Compound, Space group, Functional, Result
HfRhGa2, Cmcm, r2SCAN, DOS at EF with SOC 0.39 per eV per atom
monoclinic I6 K5 Rb1, No. 12, r²SCAN+rVV10, hole effective mass along a direction 3° from [101] 2.3 mₑ; b-axis hole effective mass 2.4 mₑ; hole effective mass along a direction 3° from [10−1] 2.4 mₑ
hexagonal B2 Cr1 Ir2 Ti1, No. 189, r2SCAN, mean atomic volume 11.3 A^3/atom
Sr2Cu4InGa3, P-4m2, r2SCAN, lightness (L*) 87; a* value 0.00; CIELAB b* 7; CIELAB chroma C* 7
tetragonal Co1 P2 Ru1 Y1, No. 119, r2SCAN, Bader partial charge averaged over Y sites 1.72 e; Bader partial charge averaged over Co sites 0.03 e; Bader partial charge averaged over Ru sites -0.35 e; Bader partial charge averaged over P sites -0.70 e
monoclinic Ca2 Ni1 O6 Rh1, No. 12, r²SCAN+U, me* (DOS) 3.6 mₑ; effective density of states in the conduction band at 300 K 1.7e+20 per cm³; energy offset of the next same-spin conduction band 0.18 eV; hole mass 6.6 mₑ; hole DOS effective mass 10 mₑ; effective density of states at the valence band edge at 300 K 8.2e+20 per cm³
orthorhombic Cu2 In1 Y6, No. 71, r2SCAN, μ_0M_s 0.023 T; spin polarisation at the Fermi level -19 %
tetragonal Ga2 In1 Ni5, No. 139, r2SCAN, worst-axis resistivity scaling figure of merit ρ0 × λ 11.1 ×10⁻¹⁶ Ω m²
orthorhombic Co1 Mo1 W1, No. 70, r2SCAN, E_form 0.11 eV atom⁻¹
rhombohedral Eu1 F6 Pu1, No. 166, r²SCAN+U, site-resolved magnetic moment (Eu) 6.25 μB; site-resolved magnetic moment (Pu) 4.04 μB
triclinic C22H4F8O2, No. 2, r²SCAN+rVV10, E_form -0.48 eV atom⁻¹
hexagonal F1 O12 Pb5 V3, No. 176, r2SCAN, E_form -2.12 eV atom⁻¹